Fe5Ga (space group Cmmm), +0.8% biaxial strain in the (001) plane
functional: DFT-r2SCAN
lowest zone-center optical phonon frequency (negative if imaginary): 99.60 cm^-1

Ta5Pt (space group Cmmm)
functional: DFT-r2SCAN
lowest zone-center optical phonon frequency (negative if imaginary): 83.58 cm^-1